First-principles data

Compound & Symmetry & Case & Functional & Remark & Calculated electronic band gap [eV] & lab value \\
\hline
corundum-type Nb$_{2}$Mg$_{4}$O$_{9}$ & - & - & SCAN & - & 4.23 & - \\
Pd$_{2}$AsTe(010) surface & No. 14 & 16.1 Å thin film & MS-PBEl & - & 0.00 & - \\
Zn3SSeTe(100) slab & No. 44 & 8.1 Å thick film & HSE06@PBE & - & 2.43 & - \\
BiInTe$_{2}$(11-20) surface & No. 160 & 11.0 Å thin film & DFT (PBEsol) & - & 0.31 & - \\
Ti3Fe & Pm-3n & - & HISS & - & 0.00 & - \\
CrSb$_{3}$S$_{8}$ & No. 166 & nanosheet, 2 monolayers & DFT (r2SCAN) & - & 0.00 & - \\
TaMoSi2C4 & P3m1 & (11-20) surface, 6.3 Å film & DFT (r2SCAN) & - & 0.00 & - \\
foordite (tin niobate) & - & (001) facet, 5.6 Å thin film & DFT (PBEsol) & doubtful: the cells may differ in a second way, such as a distortion that only some of them made, so their differences needn't come from the stated change & 2.90 & bulk SnNb2O6 (C2/c): optical gap 2.3 eV (powder, diffuse reflectance) \\
hexagonal germanium(IV) oxide & - & - & DFT (r2SCAN) & - & 4.22 & band gap 6.6 eV (hexagonal, quartz type) \\
Co$_{5}$Ir(010) surface & No. 8 & 3.8 Å thin film & PBEsol+DMFT & - & 0.00 & - \\
PdEuKO$_{3}$ & No. 12 & - & HISS & - & 3.31 & - \\
cesium calcium tribromide (CsCaBr$_{3}$) & No. 63 & - & HSE12s & - & 5.64 & - \\